According to transition-state theory on ωB97M-V//r2SCAN+rVV10, Mo(CO)6 adsorbed on a full inhibitor layer of trimethoxy(propyl)silane (bound by Si(nPr)(OMe)3 + H* → SiC5H13O2* + CH4O; 2.8 per nm²), less one molecule per cell, on amorphous SiO$_2$ surface bearing 4.1 OH groups per nm² (cell footprint 1.45 nm², gas pressure set to 10 Pa) (remark: not checked against measurements; one patch of a glass that a learned potential made; the slab has a lower form; with estimated vibrations) has a base-10 logarithm of the equilibrium fractional coverage of the intact adsorbate at 250 °C, without reactions of -6.0. According to transition-state theory on r2SCAN+rVV10, dicarbonyl(methylcyclopentadienyl)(nitrosyl)molybdenum adsorbed on a full inhibitor layer of acetylacetone (enol) (bound by Hacac + NH2* → C5H7O2* + NH3; 3.4 per nm²) on amorphous Si3N4 with 4.3 NH2 and 4.3 NH per nm² (1.16 nm² cell, gas at 10 Pa) (remark: not checked against measurements; one patch of a glass that a learned potential made; the slab has a lower form; with estimated vibrations) has a base-10 logarithm of the equilibrium fractional coverage of the intact adsorbate at 250 °C, without reactions of -8.6. According to transition-state theory on optB88-vdW//r2SCAN+rVV10, TiI4 adsorbed on clean (100) surface of TiN (cell footprint 1.16 nm², gas pressure set to 10 Pa) (remark: not checked against measurements) has a base-10 logarithm of the equilibrium fractional coverage of the intact adsorbate at 250 °C, without reactions of 0.0. According to transition-state theory on rev-vdW-DF2//r2SCAN+rVV10, bis(cyclopentadienyl)dimethylhafnium adsorbed on W(110) (clean surface) (cell footprint 1.13 nm², gas pressure set to 10 Pa) (remark: this method missed its lab check on desorption; the adsorbed molecule has a nearly broken bond) has a base-10 logarithm of the equilibrium fractional coverage of the intact adsorbate at 250 °C, without reactions of 0.0. At the transition-state theory on rev-vdW-DF2//r2SCAN+rVV10 level, methoxo(methyl)bis(methylcyclopentadienyl)hafnium adsorbed on a full inhibitor layer of trimethoxy(propyl)silane (bound by Si(nPr)(OMe)3 → SiC6H15O3* + ½ H2; 1.9 per nm²), less one molecule per cell, on bare Ru(0001) (1.57 nm² cell, gas at 10 Pa) (remark: not checked against measurements; with estimated vibrations) shows a base-10 logarithm of the equilibrium fractional coverage of the intact adsorbate at 250 °C, without reactions of -2.4. At the transition-state theory on HSE06-D3(BJ)//r2SCAN+rVV10 level, GeCl4 adsorbed on amorphous Al$_2$O$_3$ surface bearing 7.2 OH groups per nm² (cell footprint 1.11 nm², gas pressure set to 10 Pa) (remark: not checked against measurements; includes a surface proton's move; one patch of a glass that a learned potential made; the slab has a lower form) shows a base-10 logarithm of the equilibrium fractional coverage of the intact adsorbate at 250 °C, without reactions of -4.4. According to transition-state theory on rev-vdW-DF2//r2SCAN+rVV10, tetrakis(dimethylamido)hafnium adsorbed on a full inhibitor layer of methoxytrimethylsilane (bound by SiMe3(OMe) + H* → SiC3H9* + CH4O; 2.5 per nm²) on amorphous HfO$_2$ surface bearing 6.7 OH groups per nm² (cell footprint 1.19 nm², gas pressure set to 10 Pa) (remark: not checked against measurements; one patch of a glass that a learned potential made; with estimated vibrations) has a base-10 logarithm of the equilibrium fractional coverage of the intact adsorbate at 250 °C, without reactions of -9.3. At the transition-state theory on optB88-vdW//r2SCAN+rVV10 level, isopropanol adsorbed on bare Cu(111) (0.88 nm² cell, gas at 10 Pa) (remark: not checked against measurements) shows a base-10 logarithm of the equilibrium fractional coverage of the intact adsorbate at 250 °C, without reactions of -6.8. According to transition-state theory on r2SCAN+rVV10, MoO2Cl2 adsorbed on a full inhibitor layer of trimethylamine (bound by NMe3 → C3H8N* + ½ H2; 3.3 per nm²) on Mo(110) (clean surface) (cell footprint 1.54 nm², gas pressure set to 10 Pa) (remark: not checked against measurements; with estimated vibrations) has a base-10 logarithm of the equilibrium fractional coverage of the intact adsorbate at 400 °C, without reactions of 0.0.